DFT results

Task: estimate the r²SCAN+rVV10 result for ordered Sn0.25Ge0.75Br2 (R-3m).
Answer: energy above hull 32 meV/atom, cohesive energy 2.89 eV/atom, density 4.43 g/cm³ and formation energy with spin-orbit coupling -0.593 eV/atom

Task: estimate the r²SCAN shifted to the HSE06 gap result for Rb2KHfOF5 (I4mm).
Answer: refractive index at 589 nm (across c) 1.48 and refractive index at 589 nm (along c) 1.55

Task: estimate the hybrid DFT (HSE06) result for orthorhombic Cu8GeS6.
Answer: theoretical band gap 1.8 eV

Q: What does DFT (r2SCAN) give for MoNiPt2 (I4/mmm)?
A: The interband ε2 (3 eV) is 28 and the interband ε2 (5 eV) is 7.9.